Simulation summary

compound, space group, case, method, remark, total magnetization of the cell [Bohr magnetons], largest on-site spin moment [Bohr magnetons]
tetragonal aluminum arsenide AlAs, #119, "Ge_As, -1% (001) epitaxial strain, dopant fraction 1/27", PBE+D3(BJ), doubtful, 0.004, 0.001
rhombohedral scandium gallium nitride Sc4GaN5, #166, "neutral V_Sc (site 2 of 2), calculated in a cell of 40 atoms", r²SCAN, "doubtful: the moment doesn't fit the electron count, so bands are partly filled on this k-mesh", 1.156, 0.216
monoclinic hafnium zirconium titanium oxide HfZr2TiO8, #6, "Cu_Ti, site fraction 1/4", vdW-DF-C09, doubtful, 0.001, 0.000
gallium selenide GaSe, -, "Zn_Ga in a sheet, site fraction 1/18", LDA, doubtful, 0.495, 0.099
tetragonal sodium manganese arsenide NaMnAs, #129, "neutral Na_As, calculated in a cell of 24 atoms", PBE, -, 0.000, 3.362
rhombohedral strontium calcium bromide SrCaBr4, #166, "neutral V_Ca, calculated in a cell of 24 atoms", PBE, doubtful, 0.280, 0.016
tetragonal ZrNbCN, #123, "vanadium on the Zr site, with 25% vanadium", WC, doubtful, 0.001, 0.001
orthorhombic MoWHO5, #44, widely separated impurity pair, r²SCAN, doubtful, 0.366, 0.074
Ta2O5, C2/m, "P substituting for O (site 1 of 3), 20% P", PBEsol, doubtful, 0.265, 0.098
trigonal Ga4SeS3, #156, "Br_Se, -2.4% (0001) epitaxial strain, dopant fraction 1/4", r2SCAN+D3(BJ), -, 1, 0.064
orthorhombic FePCl, #31, "S_Cl, with 25% sulfur", RPBE, -, 1, 0.587
WMoS4, P-6m2, "Cl substituting for S (next to 3 W), 1 in 16", PBE+D3(BJ), doubtful, 0.132, 0.029
trigonal Sr2H3I, #164, "S_I, site fraction 1/4", RPBE, "doubtful: the moment doesn't fit the electron count, so bands are partly filled on this k-mesh", 0.553, 0.027
orthorhombic SiCO4, #20, "B_C, site fraction 1/4", r²SCAN, -, 1, 0.161
Sc2GaAlO6, Cm, "Cl substituting for O (next to 1 Al, 1 Ga and 2 Sc), 1 in 24", r²SCAN, -, 1, 0.203
monoclinic CuCrOS, #6, "neutral V_O (site 1 of 2), calculated in a cell of 32 atoms", PBEsol, -, 0.002, 2.699